Computed values

According to optB88-vdW//rev-vdW-DF2, SiH3 adsorbed on Si-terminated MnP-type RhSi(011) (axes b < a < c) (remark: the same calculation in rev-vdW-DF2 missed its lab check; some starts fell apart, so it may be short-lived) has a formation energy relative to SiH4(g) and H2(g) of -1.03 eV. At the r2SCAN level, a peroxo species hosting self-trapped holes (charge state +2) in reduced-density a-InGaZnO4 (5.24 g/cm³) (on atoms within a few Å of an O site at the top of the valence band, originally bonded to Ga at 1.88 Å, Zn at 1.94 Å, In at 2.01 Å, Fermi level at the conduction band minimum, against the perfect film) (remark: a learned potential made the glass; not checked against measurements, and a related check on crystals missed; one site in one model; the holes would rather be in the valence band) shows a formation energy of the defect in the +2 charge state of 3.28 eV.